Simulation summary

slab model of the orthorhombic Pca21 ZrO2 (011) surface (free-standing, 8 cation layers), c as the polar axis, uptake of 3 HF per surface in a 38 Å² cell by PBEsol on r²SCAN+rVV10 geometries (remark: not checked against measurements; includes the effect of the field from its faces' net charge; the bare film is only metastable) -> energy change from the bare film (per HF taken up, negative if favorable) -1.817 eV
Re impurity at the coincidence-matched Cu(111)/Ta(110) (bcc) heterointerface, one impurity atom per 0.78 nm², near-coincidence match of 14:10 surface cells, in-plane rotation 10.2°, misfit accommodated by straining the tantalum 3.1% and -2.7% by DFT-r2SCAN (remark: not checked against measurements; an idealized interface, with no sites tried inside the Ta) -> segregation energy from a substitutional site in bulk Cu (negative if bound) (most stable site) -1.48 eV
gas-phase dissociative ionization e⁻ + NbO(OH)(OiPr)2 → NbO(OH)(OiPr)⁺ + OiPr + 2 e⁻ by r²SCAN-D4//ωB97X-D3(BJ) (remark: not checked against measurements) -> thermochemical threshold energy at 0 K 11.72 eV
adsorbed SiH4 on the silicon-terminated (10-12) surface of NbSi2 already bearing 3.9 N(CH3)2 per square nanometer, cell cross-section 1.53 nm^2 by rev-vdW-DF2 (remark: the layer rearranges into a higher form than its reference, and a lower one may exist; it may split as it lands) -> net Bader charge on the adsorbate -0.60 e, work function change on adsorption 0.08 eV, highest harmonic wavenumber of the adsorbate 2072 cm-1
monoclinic HfO2 [P21/c], Te on O's site, charge -1, spin 1/2, on the O site with 3 Hf at a mean 2.08 Å, about C1 symmetry, nucleus: Te with 4 Hf at 2.58 to 2.91 Å and 4 O at 2.68 to 2.95 Å, part of the defect, 2.58 Å from the atom with the most spin by r²SCAN on HSE06 geometries -> net spin on the atom (in its Voronoi cell) 0.010 electrons
amorphous GeSe2, reaction Se-Se + H2 → Se-H + H-Se of one molecule with one Se-Se bond, at one 2.34 Å bond picked as typical, with the attacked Se bonded to 1 Se and 1 Ge, and the leaving Se to 1 Se and 1 Ge at an angle of 102° to the bond by r²SCAN+rVV10 (remark: this method missed its lab check on reaction energies; a learned potential made the glass) -> free energy of reaction (each gas at 1 bar, 25 °C) 0.54 eV, free energy of reaction (each gas at 1 bar, 400 °C) 0.94 eV, free energy of reaction (each gas at 1 bar, 900 °C) 1.46 eV
α-cristobalite SiO2(101) slab bearing 4.9 single silanols (≡Si-OH) per square nanometer of surface, band of the antisymmetric Si-Cl stretch of Cl bonded to Si (3 modes per cell) at the reacting site after the step O-SiMe3* + Si2Cl6 → O-Si(SiCl3)Cl2* + SiMe3Cl (earlier: SiMe3(NMe2) binds at O-H and loses NMe2 as HNMe2; SiCl3 = trichlorosilyl), supercell cross-section 1.6 nm² by r²SCAN+rVV10 (remark: such values missed their lab check in r2SCAN+rVV10; the product may have lower forms) -> harmonic wavenumber of the band's lowest mode 576 cm-1, harmonic wavenumber of the band's highest mode 605 cm-1, harmonic wavenumber (as seen by a field normal to the surface) 601 cm-1, harmonic wavenumber (as seen by a field parallel to the surface) 593 cm-1
ZrO2 on Si(001) with an interfacial SiO2 layer, Si atom (bonded to 1 H at 1.48 Å, 2 O at 1.62 to 1.63 Å and 1 Si at 2.38 Å; bonded to the added H; 0.2 Å into the amorphous SiO2 from the Si/SiO2 interface at the channel's upper face) at interstitial H (charge 0; spin moment 1 μB; 1.3 Å into the amorphous SiO2 from the Si/SiO2 interface at the channel's upper face) in a stack by DFT-HSE06 (remark: one small model of the interface) -> intrinsic-atomic-orbital (IAO) charge of Si (ground state) 1.14 e
OH-terminated amorphous Al2O3 (7.2 OH/nm²), reaction O-H* + Si2Cl6 → O-Si(SiCl3)Cl2* + HCl (first ligand exchange; SiCl3 = trichlorosilyl), periodic surface cell, 1.11 nm² by r²SCAN+rVV10 (remark: one patch of a glass that a learned potential made; other bonds change too) -> H-Cl distance at the transition state (a bond that the reaction forms) 1.74 Å, Si-O distance at the transition state (a bond that the reaction forms) 1.67 Å, O-H distance at the transition state (a bond that the reaction breaks) 1.07 Å, Si-Cl distance at the transition state (a bond that the reaction breaks) 2.75 Å, lower bound on the transition state's imaginary frequency 114 cm-1
gas-phase dissociative ionization e⁻ + ScCl2(OtBu) → ScCl(OtBu)⁺ + Cl + 2 e⁻ by r²SCAN-D4//ωB97X-D3(BJ) (remark: not checked against measurements) -> thermochemical threshold energy at 0 K 11.35 eV
polar o-HfO2 with 6.25% of the cations replaced by Gd and 1.56% of the O sites left vacant as compensation, biaxially strained (-2%) (111) film, single Hf30Gd2O63 SQS, coherent polarization reversal by exchange of the polar and nonpolar spacer layers by DFT (LDA) (remark: not checked against measurements) -> switching barrier 54.5 meV per formula unit, energy of the reversed state relative to the start, with the dopants left in place 20.7 meV per formula unit, spontaneous polarization (half the charge switched along c) 55.6 μC/cm²
H⁺ release from aqueous [BaF(H2O)7]⁺ yielding dissolved [BaF(OH)(H2O)4] plus 2 H2O by r²SCAN-D4/SMD//B3LYP-D4 with no outer waters and a literature proton hydration energy (remark: the same calculation in ωB97M-V/SMD missed its lab check; the method's mean absolute error on like measurements is 4.0 log units) -> pKa at 25 °C 16.3